Simulation summary

compound & case & functional & remark & log10 of an upper bound on the high-pressure rate constant in s⁻¹ at 200 °C & log10 of an upper bound on the high-pressure rate constant in s⁻¹ at 300 °C & log10 of an upper bound on the high-pressure rate constant in s⁻¹ at 400 °C \\
\hline
the gas-phase reaction BH2(tBu) → BH2 + tBu & - & a collision-limit estimate on r²SCAN-D4//PBE0-D3(BJ) & not checked against measurements & -21.2 & -14.2 & -9.3 \\
gas-phase reaction AsCl → As + Cl & - & a collision-limit estimate on ωB97M(2)//PBE0-D3(BJ) & not checked against measurements & -18.7 & -12.9 & -8.8 \\
gas-phase reaction Pt(PMe3)2 → Pt(PMe3) + PMe3 & - & a collision-limit estimate on r²SCAN-D4//PBE0-D3(BJ) & not checked against measurements & -5.8 & -1.5 & 1.5 \\
the gas-phase reaction GaHMe2 → GaHMe + Me & - & a collision-limit estimate on r²SCAN-D4//PBE0-D3(BJ) & not checked against measurements & -14.2 & -8.5 & -4.5 \\
gas-phase reaction SnF2(OH)2 → SnF2(OH) + OH & - & a collision-limit estimate on PBE0-D3(BJ) & not checked against measurements & -20.1 & -13.5 & -8.8 \\
the gas-phase reaction InCpCl2 → InCl2 + Cp & - & a collision-limit estimate on ωB97M(2)//PBE0-D3(BJ) & not checked against measurements & -5.3 & -0.9 & 2.2 \\
gas-phase reaction GeH3Me → GeH3 + Me & - & a collision-limit estimate on r²SCAN-D4//PBE0-D3(BJ) & not checked against measurements & -15.2 & -9.4 & -5.3 \\
gas-phase reaction TiCl3(OPh) → TiCl3 + OPh & - & a collision-limit estimate on CCSD(T)//PBE0-D3(BJ) & not checked against measurements & -17.9 & -11.5 & -7.0 \\
the gas-phase reaction BMe2(OSiMe3) → BMe2 + OSiMe3 & - & a collision-limit estimate on ωB97M-V//PBE0-D3(BJ) & not checked against measurements & -49.5 & -37.3 & -28.8 \\
gas-phase reaction Zr(NMe2)(OiPr)3 → Zr(NMe2)(OiPr)2 + OiPr & - & a collision-limit estimate on ωB97M-V//PBE0-D3(BJ) & not checked against measurements & -32.8 & -23.5 & -17.0 \\
gas-phase reaction SiMe(OH)3 → SiMe(OH)2 + OH & - & a collision-limit estimate on CCSD(T)//PBE0-D3(BJ) & not checked against measurements & -44.4 & -33.5 & -25.8 \\
gas-phase reaction SnMe3(hmds) → SnMe3 + hmds & hmds: bis(trimethylsilyl)amido & a collision-limit estimate on PBE0-D3(BJ) & not checked against measurements & -15.8 & -9.4 & -4.9 \\